A Bi substitutional on Pt (Bi_Pt) in zirconium platinum antimonide (Zr₃Pt₃Sb₄) [I4̄3d] was studied in the study of a defect (r2SCAN, against HSE06's band edges), where its defect formation energy for a midgap Fermi level, minimized over the allowed atomic chemical potentials equals 4.16 eV.
Within the study of a defect (r2SCAN, against HSE06's band edges), interstitial N in Cu3PSe4 [Pmn21] is found to have a defect formation energy for a midgap Fermi level, minimized over the allowed atomic chemical potentials of 3.07 eV and an interstitial formation energy at mid-gap (elemental reference) of 2.04 eV.
Interstitial O in Ga4SnO8 [C2/m] was studied in the study of a defect (r2SCAN, against HSE06's band edges), where its defect formation energy for a midgap Fermi level, minimized over the allowed atomic chemical potentials equals 3.16 eV and its interstitial formation energy at mid-gap (elemental reference) equals 2.06 eV.
Interstitial O (Oᵢ) in ordered Ge₀.₂₅Si₀.₇₅O₂ [P3₂21] was studied in the study of a defect (r2SCAN, against HSE06's band edges), where its defect formation energy for a midgap Fermi level, minimized over the allowed atomic chemical potentials equals 3.19 eV and its interstitial formation energy at mid-gap (elemental reference) equals 2.09 eV.
Within the study of a defect (r2SCAN, against HSE06's band edges), interstitial O (Oᵢ) in scheelite erbium vanadate is found to have a defect formation energy for a midgap Fermi level, minimized over the allowed atomic chemical potentials of 2.98 eV and an interstitial formation energy at mid-gap (elemental reference) of 1.88 eV.
Within the study of a defect (r2SCAN, against HSE06's band edges, with one trapped carrier's self-interaction removed), a Tl substitutional on Cd (Tl_Cd) in ordered Mg₀.₅Cd₀.₅SiAs₂ [I4̄] is found to have a defect formation energy for a midgap Fermi level, minimized over the allowed atomic chemical potentials of 0.54 eV and a defect formation energy E_f (most stable site, EF at mid-gap, growth conditions favoring the defect) of 0.54 eV.
An interstitial Be atom (Beᵢ) in S12A7 (Sr₁₂Al₁₄O₃₃) [I4̄] was studied in the study of a defect (r2SCAN, against HSE06's band edges), where its defect formation energy for a midgap Fermi level, minimized over the allowed atomic chemical potentials equals -1.14 eV and its interstitial formation energy at mid-gap (elemental reference) equals -1.92 eV.
Interstitial Al in YBiO3 [R3c] was studied in the study of a defect (r2SCAN, against HSE06's band edges), where its defect formation energy for a midgap Fermi level, minimized over the allowed atomic chemical potentials equals 3.39 eV and its interstitial formation energy at mid-gap (elemental reference) equals -1.81 eV.
Within the study of a defect (r2SCAN, against HSE06's band edges), an interstitial C atom (Cᵢ) in strontium lanthanum oxide (Sr₂La₂O₅) [Cmce] is found to have a defect formation energy for a midgap Fermi level, minimized over the allowed atomic chemical potentials of 3.17 eV and an interstitial formation energy at mid-gap (elemental reference) of 3.17 eV.
A Sb substitutional on Te (Sb_Te) in ordered Mg₀.₅Zn₀.₅Te [P4̄m2] was studied in the study of a defect (r2SCAN+rVV10, against HSE06's band edges), where its defect formation energy for a midgap Fermi level, minimized over the allowed atomic chemical potentials equals 0.74 eV.
An interstitial H atom (Hᵢ) in half-Heusler YAuSn was studied in the study of a defect (r2SCAN, against HSE06's band edges), where its defect formation energy for a midgap Fermi level, minimized over the allowed atomic chemical potentials equals 1.56 eV.
Be on In's site in zinc-blende InP [F-43m] was studied in the study of a defect (r2SCAN+rVV10, against HSE06's band edges), where its defect formation energy for a midgap Fermi level, minimized over the allowed atomic chemical potentials equals 0.58 eV.
Within the study of a defect (r2SCAN+rVV10, against HSE06's band edges), a P substitutional on Se (P_Se) in scandium indium selenide (ScInSe₂) [R3̄m] is found to have a defect formation energy for a midgap Fermi level, minimized over the allowed atomic chemical potentials of 0.16 eV.
Interstitial O (Oᵢ) in strontium platinum titanium oxide (Sr₂PtTiO₆) [I4/m] was studied in the study of a defect (r2SCAN, against HSE06's band edges), where its defect formation energy for a midgap Fermi level, minimized over the allowed atomic chemical potentials equals 2.58 eV and its interstitial formation energy at mid-gap (elemental reference) equals 1.75 eV.
A vanadium substitutional on Ga in ordered Ga₀.₇₅Al₀.₂₅P [I4̄2m] was studied in the study of a defect (r2SCAN, against HSE06's band edges), where its defect formation energy for a midgap Fermi level, minimized over the allowed atomic chemical potentials equals 1.46 eV and its defect formation energy E_f (most stable site, EF at mid-gap, growth conditions favoring the defect) equals 1.45 eV.
Interstitial Br in Cu2HgSnSe3S [Cm] was studied in the study of a defect (r2SCAN, against HSE06's band edges), where its defect formation energy for a midgap Fermi level, minimized over the allowed atomic chemical potentials equals 2.54 eV and its interstitial formation energy at mid-gap (elemental reference) equals 1.46 eV.
Within the study of a defect (r2SCAN, against HSE06's band edges), Ru on W's site in Sn5W8O22 [P63/m] is found to have a defect formation energy for a midgap Fermi level, minimized over the allowed atomic chemical potentials of 2.91 eV.
Within the study of a defect (r2SCAN, against HSE06's band edges), an interstitial Ni atom (Niᵢ) in lanthanum tin oxide (La₃SnO₆) [R3̄] is found to have a defect formation energy for a midgap Fermi level, minimized over the allowed atomic chemical potentials of 1.29 eV and an interstitial formation energy at mid-gap (elemental reference) of 0.87 eV.
A Sr substitutional on Y (Sr_Y) in yttrium aluminum nitride (YAl₇N₈) [Cm] was studied in the study of a defect (r2SCAN, against HSE06's band edges, with one trapped carrier's self-interaction removed), where its defect formation energy for a midgap Fermi level, minimized over the allowed atomic chemical potentials equals 1.91 eV.
Within the study of a defect (r2SCAN+rVV10, against HSE06's band edges), an interstitial F atom (Fᵢ) in ZnInAsSe [R3m] is found to have a defect formation energy for a midgap Fermi level, minimized over the allowed atomic chemical potentials of 0.64 eV and an interstitial formation energy at mid-gap (elemental reference) of -2.89 eV.
Within the study of a defect (r2SCAN, against HSE06's band edges, with one trapped carrier's self-interaction removed), Li on Mg's site in Mg3V2O8 [Cmce] is found to have a defect formation energy for a midgap Fermi level, minimized over the allowed atomic chemical potentials of 0.63 eV.
An interstitial Cu atom (Cuᵢ) in ordered MgSe₀.₅S₀.₅ [P4̄m2] was studied in the study of a defect (r2SCAN, against HSE06's band edges, with one trapped carrier's self-interaction removed), where its defect formation energy for a midgap Fermi level, minimized over the allowed atomic chemical potentials equals 0.86 eV and its interstitial formation energy at mid-gap (elemental reference) equals 0.86 eV.
Within the study of a defect (r2SCAN, against HSE06's band edges, with one trapped carrier's self-interaction removed), an In substitutional on Be (In_Be) in zinc-blende beryllium monosulfide is found to have a defect formation energy for a midgap Fermi level, minimized over the allowed atomic chemical potentials of 1.17 eV.
Within the study of a defect (r2SCAN, against HSE06's band edges), interstitial O (Oᵢ) in lanthanum aluminum oxide (LaAl₃O₆) [C2/c] is found to have a defect formation energy for a midgap Fermi level, minimized over the allowed atomic chemical potentials of 0.81 eV and an interstitial formation energy at mid-gap (elemental reference) of -0.29 eV.